Within r2SCAN, Mg2Pt5CuB2 (P4/mbm) is found to have an abs. cross section per particle volume (small sphere in water, 400–700 nm) of 17 μm²/μm³ and an abs. cross section per particle volume (small sphere in water, 700–1350 nm) of 4.5 μm²/μm³.
Within r2SCAN+U, Sr3Mn2MoO9 (P-3m1) is found to have an abs. cross section per particle volume (small sphere in water, 400–700 nm) of 11 μm²/μm³ and an abs. cross section per particle volume (small sphere in water, 700–1350 nm) of 6.9 μm²/μm³.
Within r2SCAN, La5RhAu2 (Pbam) is found to have an abs. cross section per particle volume (small sphere in water, 400–700 nm) of 24 μm²/μm³ and an abs. cross section per particle volume (small sphere in water, 700–1350 nm) of 5.1 μm²/μm³.
Within r2SCAN, Zn$_2$Pd$_3$Si (Cmmm) is found to have an abs. cross section per particle volume (small sphere in water, 400–700 nm) of 34 μm²/μm³ and an abs. cross section per particle volume (small sphere in water, 700–1350 nm) of 2.4 μm²/μm³.
Within r2SCAN, SnZnCa$_2$ (Fm$\bar{3}$m) is found to have an abs. cross section per particle volume (small sphere in water, 400–700 nm) of 20 μm²/μm³ and an abs. cross section per particle volume (small sphere in water, 700–1350 nm) of 4.9 μm²/μm³.
SnSc$_3$ (Pm$\bar{3}$m) was studied in r2SCAN, where its abs. cross section per particle volume (small sphere in water, 400–700 nm) equals 19 μm²/μm³ and its abs. cross section per particle volume (small sphere in water, 700–1350 nm) equals 8.4 μm²/μm³.
Pt$_4$Y$_2$Ge$_3$Sb (P$\bar{4}$m2) was studied in r2SCAN, where its abs. cross section per particle volume (small sphere in water, 400–700 nm) equals 18 μm²/μm³ and its abs. cross section per particle volume (small sphere in water, 700–1350 nm) equals 7.0 μm²/μm³.
Within r2SCAN, GaRhNb$_2$ (Pmmm) is found to have an abs. cross section per particle volume (small sphere in water, 400–700 nm) of 11 μm²/μm³ and an abs. cross section per particle volume (small sphere in water, 700–1350 nm) of 4.8 μm²/μm³.